{"compound": "Ta₄WGeB₂", "space_group": "I4/mcm", "method": "r2SCAN", "mean Bader charge (Ta) [e]": 1.02, "mean Bader charge (W) [e]": 0.02, "mean Bader charge (Ge) [e]": -1.42, "mean Bader charge (B) [e]": -1.33}
{"compound": "Y4MgZn2Ga", "space_group": "R-3m", "method": "r2SCAN", "mean Bader charge (Y) [e]": 1.39, "mean Bader charge (Mg) [e]": 0.49, "mean Bader charge (Zn) [e]": -2.02, "mean Bader charge (Ga) [e]": -2.00}
{"compound": "RhPd6Cu", "space_group": "P4/mmm", "method": "r2SCAN", "mean Bader charge (Rh) [e]": 0.15, "mean Bader charge (Pd) [e]": -0.07, "mean Bader charge (Cu) [e]": 0.28}
{"compound": "LaScAl₆", "space_group": "P6̄m2", "method": "r2SCAN", "mean Bader charge (La) [e]": 1.01, "mean Bader charge (Sc) [e]": 1.43, "mean Bader charge (Al) [e]": -0.41}
{"compound": "LaRhIn₄", "space_group": "Pmma", "method": "r2SCAN", "mean Bader charge (La) [e]": 1.38, "mean Bader charge (Rh) [e]": -1.06, "mean Bader charge (In) [e]": -0.08}
{"compound": "Na₂ZnNiF₆", "space_group": "P2₁/c", "method": "r2SCAN+U", "mean Bader charge (Na) [e]": 0.91, "mean Bader charge (Zn) [e]": 1.51, "mean Bader charge (Ni) [e]": 1.49, "mean Bader charge (F) [e]": -0.80}
{"compound": "K₂HgF₆", "space_group": "P3̄m1", "method": "r2SCAN", "mean Bader charge (K) [e]": 0.91, "mean Bader charge (Hg) [e]": 1.78, "mean Bader charge (F) [e]": -0.60}
{"compound": "Sr₂WN₃", "space_group": "C2/c", "method": "r2SCAN", "mean Bader charge (Sr) [e]": 1.48, "mean Bader charge (W) [e]": 1.95, "mean Bader charge (N) [e]": -1.63}